DFT results

Compound, Space group, System, Method, Remark, Result
cubic Sr2OsH6, Fm-3m, "(110) face, film thickness 10.7 Å", r2SCAN, -, ionisation energy 3.80 eV
Pd12TeSeS2, Imm2, -, PBEsol, -, density 10.17 g cm⁻³; average nearest-neighbor distance 2.357 Å; length of lattice vector a 7.736 Å; lattice constant b 11.78 Å; unit-cell edge length c 5.548 Å; mean nearest-neighbour (NN) distance of selenium for a coordination number of 6 2.410 Å
Mg3SeTe2, Cc, "(010) surface, 6.7 Å film", HSEsol, -, ionisation energy 6.15 eV
monoclinic Ge3Sb2Se2Te4, Cm, "neutral Te_Ge defect (site 2 of 3), 33-atom supercell, referenced to the pure elements", r2SCAN+rVV10, -, defect formation enthalpy ΔH_f 0.72 eV
trigonal Si6Ge5C, P31m, -, PET-MAD-S 1.6 (machine-learned potential), -, E_f 0.09 eV per atom
Zn3Se2Te, P3m1, "Bi substituting for Se (site 1 of 4), 1 in 16", DD-PBE0, "doubtful: a missing or small moment may come from starting with too little spin, or none", theoretical largest E_g near the Fermi energy 0.919 eV; total spin magnetic moment of the cell 0.000 μ_B; largest on-site spin moment 0.000 μ_B
PdNi7, R-3m, "(11-20) surface, 5.0 Å film", PBEsol, -, work function Φ 4.65 eV
monoclinic Ni3Cu2Ga, C2/m, -, HISS, -, theoretical bandgap energy 0.00 eV
monoclinic LaCu2F6, C2/m, -, WC, -, DOS within ~0.2 eV of E_F 0.336 states/eV per atom; near-E_F spin polarization -100 %; largest on-site spin moment 0.403 μ_B
h-YInO3, -, "S_O defect (site 3 of 4), 1/18 substitution", HSE06, -, "length of lattice vector a 6.326 Å; unit-cell edge length c 12.59 Å; doped-site bond distance d_avg, averaged over the 4 nearest neighbours 2.559 Å; relative change in volume per atom 3.870 %"
Na2Tl3Br5, C2/m, -, PET-OMat-S (machine-learned potential), -, V/N 34.3 Å³ per atom
tetragonal Mg4PtCu, I422, "(100) face, film thickness 6.4 Å", r2SCAN+D3(BJ)-ATM, -, work function Φ 3.22 eV
monoclinic Pd5Zn6, C2/m, "(010) face, film thickness 12.8 Å", HISS, -, theoretical bandgap energy 0.00 eV
KCuCl2, -, "(11-20) film, ~10 Å thick, indexed on the ordered crystal's axes, outermost K replaced by Cs", HSE06, -, ionisation energy 6.07 eV
trigonal Sr3Fe2SnO9, P-3, "neutral V_O defect (next to 2 Fe), 45-site supercell", r2SCAN, -, DOS within ~0.4 eV of E_F 0.051 states/eV per atom; near-E_F spin polarization 82.55 %; total spin magnetic moment of the cell 26 μ_B; largest on-site spin moment 3.642 μ_B
Cs2PdHgCl6, I4/mmm, "(100) surface, 11.1 Å film", PBEsol, -, electron affinity (EA) 4.96 eV
rock-salt YN, Fm-3m, "V substituting for Y, 1 in 16", PBEsol+DMFT, -, largest long-lived d-shell local moment in the paramagnetic state 1.250 μ_B; largest instantaneous d-electron local moment 1.952 μ_B
Pt8Al, -, "(100) film, ~8 Å slab cut parallel to the {110} planes of the cubic parent structure", HSE06, -, theoretical bandgap energy 0.00 eV
orthorhombic ScCrO3, Pnma, "neutral V_Sc defect, 40-atom supercell, referenced to the pure elements", r2SCAN+rVV10, not the ground state; doubtful: it includes the strain energy of another functional's geometry, defect formation enthalpy ΔH_f 9.53 eV
monoclinic Na2MgZrSe4, P2/m, "neutral Na_Zr defect, 32-atom supercell, referenced to the pure elements", MS2, doubtful: it includes the strain energy of another functional's geometry, defect formation enthalpy ΔH_f 5.05 eV
Au3Ag3Ga, P63/m, "Pb substituting for Ga, 1 in 4", PET-OMat-S (machine-learned potential), -, substitution energy E_sub 0.56 eV
tetragonal Ta5W, P4/mmm, -, HISS, -, theoretical bandgap energy 0.00 eV
orthorhombic TiNiSi, Pnma, "neutral Ti vacancy, 24-atom cell, from the pure elements", PBEsol, -, defect formation enthalpy ΔH_f 3.85 eV
rhombohedral Ag3Al4, R3, "neutral Al_i defect, Al-rich environment, 28 atoms per supercell", mBEEF, doubtful: it includes the strain energy of another functional's geometry, defect formation enthalpy ΔH_f 1.86 eV
tetragonal TiNiGe2, P4/nmm, "(100) face, film thickness 11.0 Å", r2SCAN, -, work function Φ 4.49 eV
tetragonal IrAuSn4, P4/mmm, "(101) face, film thickness 7.5 Å", r2SCAN+SOC, -, work function Φ 4.36 eV
tetragonal Sc4Ru3Si, P4/mmm, "(110) face, film thickness 11.4 Å", BLYP, -, DOS within ~0.2 eV of E_F 0.627 states/eV per atom
monoclinic MgZnHg4Se6, Cm, -, LC-ωPBE, doubtful: it includes the strain energy of another functional's geometry, mixing enthalpy with respect to Imm2 MgHg2Se3 and Imm2 ZnHg2Se3 1.169 meV per atom
tetragonal PtPd2In, P4/mmm, "Au_Pd defect, 25% Au doping", LDA (VWN), -, DOS within ~0.4 eV of E_F 0.573 states/eV per atom
Sr8MgIn2, Immm, "(001) surface, 16.1 Å film", optB88-vdW, -, work function Φ 2.96 eV
monoclinic BaAuBiSe3, P2_1/m, -, PET-OMAD-S (machine-learned potential), -, G_Hill 14.90 GPa; polycrystalline Young's modulus (Hill) 38.99 GPa; Poisson's ratio from the Hill-averaged bulk and shear moduli 0.308; isotropic aggregate V_P 2.668 km s⁻¹; v_t (polycrystal) 1.404 km s⁻¹; Debye temperature derived from elastic moduli 152.9 K
tetragonal Y2Pt2Sn, P4/mbm, "(100) face, film thickness 7.6 Å", N12, -, theoretical bandgap energy 0.00 eV